Simulation summary

SnZr3SSe7 (No. 156) was studied in r²SCAN+D3(BJ) (remark: without LO-TO splitting), where its ω_max(Γ) equals 314 1/cm.
Within HSE06, Ag8Al (No. 139) (biaxial ε_∥ = -1.5%, (110) plane) is found to have a calculated bandgap energy of 0.0 eV.